First-principles data

Formula, Symmetry, System, Theory, Remark, Result
the reaction Ir(cod)(Cp)* + O* → Ir(cyclo[CCH2CH2CHCHCH2CH2CH])(Cp)* + OH* on Ir(211), -, "cod: 1,5-cyclooctadiene", RPBE//rev-vdW-DF2, "this method puts whole depositions too far uphill; an adsorbate's ring lies on the surface, and has nearly left its metal", reaction energy for separately adsorbed reactants and products -0.77 eV
SiHCl3/Si-terminated NbSi2(10-12) with an F precoverage of 16.3 nm⁻², -, slab cell with a surface area of 1.53 nm², optB88-vdW//rev-vdW-DF2, the same calculation in rev-vdW-DF2 missed its lab check on clean surfaces; the surface itself rearranges; an adsorbed state may be short-lived; the layer has a lower arrangement that the search missed; may include a further rebuilding of the surface, coverage-induced change in adsorption energy from the clean surface (positive if weaker) 0.07 eV
amorphous indium gallium zinc oxide with an atomic ratio of In:Ga:Zn = 2:1:3, -, "O atom (bonded to 1 In, 1 Ga and 2 Zn at 1.98 to 2.18 Å), sample 6, generated by quenching, no defect introduced", LAK on r²SCAN geometries, such values missed their lab check; a learned potential made the glass, ¹⁷O quadrupolar coupling constant C_Q 4.14 MHz
the aqueous equilibrium [Cd(C3H4N2)(H2O)5]²⁺ + C3H4N2 ⇌ [Cd(C3H4N2)2(H2O)4]²⁺ + H2O, -, "ligand, in any protonation state: pyrazole", ωB97M-V/SMD//B3LYP-D4 with no outer waters, this method missed its lab check; the method's mean absolute error on like measurements is 9.3 log units, log10 of the stability constant at 25 °C 1.7; standard reaction Gibbs energy at 25 °C -9.7 kJ/mol
gallium nitride, -, "Cd atom occupying a Ga lattice site adjacent to a Ga vacancy, N↑ − N↓ equivalent to 2 μB at q = +2 and 1 μB at q = +1", DD-r²SCAN, the same atoms are lower as another defect; such values missed their lab check, "energy released on relaxing charge state +2 from the equilibrium geometry of charge state +1 to its own 0.70 eV; Huang–Rhys factor S for relaxation in charge state +2 from the geometry of charge state +1 18; effective mode energy in charge state +2, one-dimensional +2/+1 configuration coordinate 34 meV; energy released on relaxing charge state +1 from the equilibrium geometry of charge state +2 to its own 0.68 eV; Huang–Rhys factor S for relaxation in charge state +1 from the geometry of charge state +2 18; effective mode energy in charge state +1, one-dimensional +2/+1 configuration coordinate 34 meV"
β-gallium oxide, "C2/m, monoclinic", "Be atom occupying a Ga lattice site adjacent to a Mg atom occupying a Ga lattice site, charge -1, spin 1/2, on the Ga site with 4 O at a mean 1.84 Å and the Ga site with 6 O at a mean 2.00 Å, about C1 symmetry, nucleus: Ga with 4 O at 1.83 to 1.86 Å, 3.36 Å from the atom with the most spin", r²SCAN on HSE06 geometries, -, CQ(⁶⁹Ga) -17.0 MHz; spin density integrated over the atom's Voronoi cell -0.001 electrons
gas-phase dissociation WMe6 → WMe5 + CH3, -, -, CCSD(T)//ωB97X-D3(BJ), not checked against measurements, BDE(0 K) 1.57 eV
amorphous indium-gallium oxide (2:1 In:Ga), -, "O atom (neighbours Ga at 1.80 Å (which has 4 O), Ga at 1.82 Å (4 O), In at 2.20 Å (6 O); 2.54 Å from the defect) at an O vacancy (charge +2; the missing O was bonded to 1 In and 2 Ga; nearest metals Ga at 2.6 Å, In at 2.7 Å, In at 2.9 Å, Ga at 2.9 Å and Ga at 3.5 Å), broadened by 1 eV, energy scale aligned to the experimental peak of ZnO", LAK with a full core hole on r²SCAN geometries, such values missed their lab check; a learned potential made the glass; includes a lasting rearrangement of the glass, "leading-edge position of the O K-edge XAS at σ_abs = 0.25 Mb 532.26 eV; O K-edge XAS centroid (528–548 eV) 538.75 eV; E_peak (O K-edge XAS, peak 1 of 4) 535.1 eV; hν at the 2nd of 4 O K-edge absorption maxima 537.3 eV; energy position of peak 3 of 4 in the O K-edge absorption spectrum 539.1 eV; O K-edge XAS peak position (4th of 4 peaks) 543.0 eV"
diamond cubic Si, Fd-3m, "Au on Si's site next to interstitial Fe, charge 0, spin 3/2, about Cs symmetry, nucleus: Si with 3 Si at 2.33 to 2.34 Å, 1 Au at 2.42 Å and 1 Fe at 2.91 Å, 2.91 Å from the atom with the most spin", r²SCAN on HSE06 geometries, the isotropic part lacks core polarization, A_iso(²⁹Si) -22.0 MHz; anisotropic ²⁹Si hyperfine constant b (A∥ = a + 2b) -2.16 MHz
"CH2NH2* splitting into CH2* and NH2* on the (110) facet of D0₂₃-ZrAl3, Al-terminated", -, -, r²SCAN+rVV10//rev-vdW-DF2, not checked against measurements, reaction energy for separately adsorbed reactants and products -1.31 eV
gallium arsenide, -, "Zn atom occupying a Ga lattice site adjacent to an As vacancy, N↑ − N↓ equivalent to 0 μB at q = +2 and 1 μB at q = +1", DD-r²SCAN, one charge is never the lowest (negative U); such values missed their lab check, "energy released on relaxing charge state +2 from the equilibrium geometry of charge state +1 to its own 0.55 eV; Huang–Rhys factor S for relaxation in charge state +2 from the geometry of charge state +1 43; effective mode energy in charge state +2, one-dimensional +2/+1 configuration coordinate 13 meV; energy released on relaxing charge state +1 from the equilibrium geometry of charge state +2 to its own 0.39 eV; Huang–Rhys factor S for relaxation in charge state +1 from the geometry of charge state +2 31; effective mode energy in charge state +1, one-dimensional +2/+1 configuration coordinate 12 meV"
gaseous IrCp(PMe3), -, name: (cyclopentadienyl)(trimethylphosphine)iridium, G0W0@ωB97X-D3(BJ)//ωB97X-D3(BJ), not checked against measurements, "ionization energy of occupied level 13, counted from the highest, degenerate levels grouped 11.9 eV; ionization energy of occupied level 14, counted from the highest, degenerate levels grouped 12.9 eV; ionization energy of occupied level 15, counted from the highest, degenerate levels grouped 13.5 eV; ionization energy of occupied level 16, counted from the highest, degenerate levels grouped 13.5 eV; ionization energy of occupied level 17, counted from the highest, degenerate levels grouped 13.7 eV; ionization energy of occupied level 18, counted from the highest, degenerate levels grouped 13.8 eV"
oxygen vacancy (V_O) in amorphous indium tin zinc oxide with In:Sn:Zn = 3:1:2, -, "average of 5 sites, O surrounded by 2 In + 2 Zn, Fermi level set to the CBM, referenced to ½O2", DFT-HSE06, a learned potential made the glass; not checked against measurements, E_f (q = +2) 2.00 eV
supported Nb_2 cluster on bare α-Al2O3(0001), -, energetically best arrangement flat on the substrate, r²SCAN+rVV10, -, shortest Nb-Nb distance in the cluster 2.46 Å; distance to the nearest surface O atom 2.17 Å; qB(cluster) 1.28 e; cluster net spin magnetic moment from Hirshfeld analysis 3.0 Bohr magnetons; cluster/support interaction energy with the isolated cluster kept at its adsorbed geometry (positive for attraction) 5.16 eV
surface obtained by adding 14.2 H atoms per nm² to bare W(110), -, "recoil ejection of H from the surface, T = 0 K, cell area A = 0.85 nm², outward recoil ⊥ surface, outermost H bound to 3 substrate W atoms", r²SCAN+rVV10 on r²SCAN geometries, the same calculation in r2SCAN missed its lab check on differences between elements' cohesive energies, "unrelaxed binding energy of H (cost of removal as a neutral atom, all atoms fixed) 3.17 eV"
monoclinic zirconia, -, "Nb atom occupying a Zr lattice site adjacent to an Y atom occupying a Zr lattice site, global-minimum configuration found for each charge state", DFT-HSE06, the supercell may bias an open shell's anisotropy; not checked against measurements, "strain derivative of the defect formation energy, dE_f/dε, for biaxial tension in the (001) plane, q = +1, EF at the VBM -29 meV/%; strain sensitivity of the charged-state formation energy at the VBM, q = +1, uniaxial tensile stress along [100], signed per unit tensile strain -5 meV/%"
amorphous gallium-zinc oxide (1:2 Ga:Zn), -, "O atom (neighbours Zn at 1.85 Å (which has 3 O), Ga at 1.87 Å (4 O), Ga at 1.91 Å (4 O); 1.99 Å from the defect) at an O vacancy (charge +2; the missing O was bonded to 1 Ga and 2 Zn; nearest metals Zn at 1.8 Å, Ga at 1.9 Å, Zn at 2.2 Å, Ga at 3.1 Å and Zn at 3.4 Å), broadened by 1 eV, energy scale aligned to the experimental peak of ZnO", LAK with a full core hole on r²SCAN geometries, such values missed their lab check; a learned potential made the glass; includes a lasting rearrangement of the glass, "leading-edge position of the O K-edge XAS at σ_abs = 0.25 Mb 532.20 eV; O K-edge XAS centroid (528–548 eV) 538.80 eV; E_peak (O K-edge XAS, peak 1 of 2) 533.4 eV; hν at the 2nd of 2 O K-edge absorption maxima 537.0 eV"
"CH3CH(CH3)NH2* → CH3CH(CH3)NH* + H* step on a η2-CuAl(001) slab with Al/Cu termination, Miller indices referred to axes b < c < a", -, -, RPBE//rev-vdW-DF2, not checked against measurements, reaction energy for separately adsorbed reactants and products -0.14 eV
Ta48N12O40 (amorphous), -, "rapidly cooled from the melt, vibrations excluded", r²SCAN + Kubo-Greenwood on PBEsol geometries, "this method missed its lab check on glasses; the true value may be far higher, owing to localization; not fully relaxed; a learned potential made the glass", ρ0 647 μΩ-cm
V_O–2F complex near the interface of a-Al2O3 on a-InGaZnO4, -, "a-InGaZnO4 side of interface 2, d = 1.6 Å", DFT-r2SCAN, one site in one model; includes a wider rearrangement of the stack; a lower structure may be missing; its depth differs with its charge; not checked against measurements, "binding energy (positive if bound) relative to 2 separate atoms of interstitial F 6.3 Å into the amorphous InGaZnO4, Fermi level at the VBM of amorphous InGaZnO4 1.22 eV"
α-quartz silica, -, "Mg atom occupying a Si lattice site adjacent to a Li interstitial, global-minimum configuration found for each charge state", DFT-HSE06, not checked against measurements, "defect relaxation volume in charge state -1 at EF = E_VBM 25.2 Å³; relaxation volume (charge state -1, electron reservoir at the CBM) 8.3 Å³; strain derivative of the defect formation energy, dE_f/dε, for biaxial tension in the (001) plane, q = -1, EF at the VBM -122 meV/%; strain sensitivity of the defect formation energy under [100] uniaxial tensile stress, signed minimum over orientations (q = -1, Fermi level at VBM) -84 meV/%; max ∂E_form/∂ε for [100] uniaxial stress, tension positive, maximum taken over orientations, charge state q = -1, εF = VBM -10 meV/%"
CO(ads) on Ti5Si3(0001) with Si/Ti termination, -, -, r²SCAN+rVV10//rev-vdW-DF2, "the same calculation in rev-vdW-DF2 missed its lab check; run without spin, with rev-vdW-DF2's change with spin added; the program warned about an electronic state", "adsorption energy (negative values indicate binding) -2.76 eV; formation energy (gas-phase references: CH4, H2O, H2) 0.31 eV"
gaseous TePhCl, -, name: chloro(phenyl)tellurium, binary-encounter-Bethe (BEB) theory on G0W0 levels//ωB97X-D3(BJ), not checked against measurements, electron energy at the ionization cross section maximum 66 eV
"2H-MoSe2:Cl (P63/mmc, [Cl] = 5.0×10²⁰ cm⁻³, 1.56% of Se sites)", -, "bulk layered host, neutral dopants in periodic supercell geometry, lattice held at undoped r2SCAN+rVV10 values, site sym. 3m, w/o SOC", LAK on r²SCAN+rVV10 geometries, "not checked against measurements; another form is close in energy, and other methods may prefer it", unfolded-band spectral weight at kF 58 %; Cl-derived fraction of the band at the Fermi level EF 2.8 %; contribution of the replaced host atom to the band at the Fermi surface before doping 0.3 %